Computed values

optB86b-vdW on r2SCAN geometries predicts that solute Bi atoms in RhAl (Pm-3m) (rich limits from the elemental reference phases or the onset of spontaneous vacancy formation, neglecting secondary compound phases) (remark: the same calculation in r2SCAN missed its lab check; may not be converged with the cell's size; this route is in doubt) has an equilibrium activation energy of diffusion by Rh vacancies, from its most stable site (Rh-rich) of 7.82 eV and an equilibrium activation energy of diffusion by Rh vacancies, from its most stable site (Al-rich) of 2.79 eV.